When NbVN2 (space group Imm2) (+2.4% uniaxial strain along [001]) is calculated with PBEsol+DMFT, the largest lasting moment of a d shell in the paramagnet is 0.087 μB, the largest instantaneous moment of a d shell is 1.670 μB and the mass enhancement of the quasiparticles is 1.198.

When Au₂Cu₂SnSb (space group I4mm) (biaxial ε_∥ = -1%, (001) plane) is calculated with r2SCAN meta-GGA, the density of states within about 0.2 eV of the Fermi level is 0.304 states/eV per atom, the energy relative to the unstrained cell is 0.949 meV/atom and the mean in-plane stress, positive in tension is -0.608 GPa.

When NaGaSe2O8 (space group C2/m) is calculated with HSE06 hybrid DFT, the mean electron mass is 0.50 electron masses.

We ran PET-MAD-S 1.6 (machine-learned potential) on CdInAlO4 (space group Imma) and found that its bulk modulus is 161 GPa.